{"compound": "Au4Ag4Sn", "space_group": "I4/mmm", "system": "(110) surface plane, film thickness 12.6 Å", "method": "DFT (PBEsol)", "remark": "doubtful", "density of states within about 0.2 eV of the Fermi level [states/eV per atom]": 0.264}
{"compound": "TaCoNiSi3", "space_group": "R3m", "system": "(11-20) surface plane, film thickness 9.6 Å", "method": "DFT (LDA)", "density of states within about 0.2 eV of the Fermi level [states/eV per atom]": 0.387}
{"compound": "LaRh2Zn5", "space_group": "Immm", "method": "hybrid DFT (HSE06)", "density of states within about 0.2 eV of the Fermi level [states/eV per atom]": 0.365}
{"compound": "MgY2Cu2", "space_group": "P4/mbm", "system": "(100) surface, 3.8 Å film", "method": "DFT (r2SCAN)", "remark": "doubtful", "density of states within about 0.2 eV of the Fermi level [states/eV per atom]": 0.748}
{"compound": "Ti3Mo2", "space_group": "R-3m", "system": "(0001) surface plane, film thickness 4.6 Å", "method": "hybrid DFT (HSE06)", "density of states within about 0.2 eV of the Fermi level [states/eV per atom]": 1.056}
{"compound": "YAlSi2", "space_group": "P-3m1", "system": "(10-11) surface plane, film thickness 6.7 Å", "method": "vdW-DF2", "density of states within about 0.2 eV of the Fermi level [states/eV per atom]": 0.607}
{"compound": "Co2Si3", "space_group": "P-3m1", "system": "(0001) surface, 4.6 Å film", "method": "PBEsol+SOC", "remark": "doubtful: a missing or small moment may come from starting with too little spin, or none", "density of states within about 0.2 eV of the Fermi level [states/eV per atom]": 0.698}
{"compound": "Hf2IrPd", "space_group": "C2/m", "method": "BEEF-vdW", "density of states within about 0.2 eV of the Fermi level [states/eV per atom]": 0.667}
{"compound": "ZrTiAs", "space_group": "I4/mmm", "system": "(100) surface, 5.6 Å film", "method": "DFT (LDA)", "density of states within about 0.2 eV of the Fermi level [states/eV per atom]": 1.473}
{"compound": "MoNi2", "system": "(001)-oriented film, thickness ≈ 11 Å", "method": "DFT (PBEsol)", "density of states within about 0.2 eV of the Fermi level [states/eV per atom]": 1.056}
{"compound": "Zr4NbN4", "space_group": "I4/m", "system": "(100) surface plane, film thickness 3.5 Å", "method": "hybrid DFT (HSE06)", "density of states within about 0.2 eV of the Fermi level [states/eV per atom]": 0.550}
{"compound": "RhIn2", "space_group": "Fm-3m", "method": "rMS-RPBEl", "density of states within about 0.2 eV of the Fermi level [states/eV per atom]": 0.512, "mean Fermi velocity [10⁵ m/s]": 8.562}
{"compound": "NiCu2Al", "space_group": "I4/mmm", "method": "hybrid DFT (HSE06)", "density of states within about 0.2 eV of the Fermi level [states/eV per atom]": 0.302, "mean Fermi velocity [10⁵ m/s]": 10.06}
{"compound": "La2Au6Al", "space_group": "P-3m1", "system": "(11-20) surface plane, film thickness 9.4 Å", "method": "HSE12", "density of states within about 0.2 eV of the Fermi level [states/eV per atom]": 0.325}
{"compound": "WFePt2", "space_group": "I4/mmm", "system": "(100) surface plane, film thickness 5.7 Å", "method": "vdW-DF-C09", "density of states within about 0.2 eV of the Fermi level [states/eV per atom]": 1.026, "spin polarisation near the Fermi level [%]": -21.19, "largest spin moment on one atom [μB]": 2.906}
{"compound": "Zr5Ti4Ir4", "space_group": "I4/m", "system": "(110) surface plane, film thickness 22.4 Å", "method": "DFT (r2SCAN)", "density of states within about 0.2 eV of the Fermi level [states/eV per atom]": 0.876}